Computed values

## Ag2Au3 (P4/m, no. 83), neutral Ag vacancy defect (VAg), 30-atom supercell, Au-rich conditions
GGA-PBEsol results
formation energy: 0.71 eV

## Pt3RuZr2Si4 (P-4m2, no. 115), neutral Pt vacancy defect (VPt) (5-fold site), pure-element reservoirs, 30-atom supercell
SOGGA11 results
remark: doubtful: it includes the strain energy of another functional's geometry
formation energy: 2.96 eV

## Y8Si3Te4Se (R-3m, no. 166), neutral Y vacancy defect (VY) (next to 3 Si and 3 Te), pure-element reservoirs, 32-atom supercell
HSE06 hybrid DFT results
remark: doubtful: it includes the strain energy of another functional's geometry
formation energy: 4.58 eV

## CuCo4 (I4/mmm, no. 139), neutral Co vacancy defect (VCo) (next to 12 Co), 25-atom supercell, Cu-rich conditions
r2SCAN meta-GGA results
formation energy: 1.90 eV

## VKS2O8 (R-3, no. 148), neutral S self-interstitial (S_i), pure-element reservoirs, 36-atom supercell
r²SCAN+D3(BJ) results
formation energy: 3.70 eV

## NiCr4InSe8 (F-43m, no. 216), neutral Se vacancy defect (VSe) (next to 3 Cr and 1 Ni), pure-element reservoirs, 28-atom supercell
SevenNet-l3i5 (machine-learned potential) results
formation energy: 2.64 eV

## Pd8Si2S (P-1, no. 2), neutral Pd vacancy defect (VPd) (13-fold site), pure-element reservoirs, 33-atom supercell
BLYP results
remark: doubtful: it includes the strain energy of another functional's geometry
formation energy: -0.07 eV

## NiCo4Fe3B4 (Cmm2, no. 35), neutral Ni-on-Fe antisite defect (NiFe) (next to 4 B, 8 Co, 2 Fe and 1 Ni), pure-element reservoirs, 36-atom supercell
GGA-PBEsol results
formation energy: -0.04 eV

## PtSnHfSe6 (Cm, no. 8), neutral Se vacancy defect (VSe) (next to 1 Hf and 2 Sn), pure-element reservoirs, 27-atom supercell
HSE06+D3(BJ) results
remark: doubtful: it includes the strain energy of another functional's geometry
formation energy: 2.32 eV

## Mo3TiS7Te (P3m1, no. 156), neutral Mo-on-S antisite defect (MoS) (site 6 of 7), pure-element reservoirs, 36-atom supercell
HSE06 hybrid DFT results
remark: doubtful: it includes the strain energy of another functional's geometry
formation energy: 4.87 eV

## ZrYBa2O6 (C2/m, no. 12), neutral O vacancy defect (VO) (4-fold site), pure-element reservoirs, 30-atom supercell
HSE06 hybrid DFT results
remark: doubtful: it includes the strain energy of another functional's geometry
formation energy: -1.88 eV

## CaCdPH (P63mc), neutral Cd vacancy, 32-atom cell, from the pure elements
DFT-LDA results
remark: doubtful: it includes the strain energy of another functional's geometry
formation energy: 3.20 eV

## Zr3Ru2Si4 (C2/m), neutral H interstitial, 27-atom cell, from the pure elements
GGA-PBEsol results
formation energy: -0.02 eV

## Te3As4 (C2/m, no. 12), neutral As self-interstitial (As_i), 42-atom supercell, As-rich conditions
r²SCAN+D3(BJ) results
remark: doubtful: it includes the strain energy of another functional's geometry
formation energy: 1.79 eV

## ScPt2Ag (I4/mmm), neutral Pt vacancy, 32-atom cell, from the pure elements
PET-MAD-S 1.6 (machine-learned potential) results
formation energy: 2.00 eV

## Cs2RuCl5Br (I4mm), neutral Br vacancy, 36-atom cell, from the pure elements
WC results
formation energy: 1.61 eV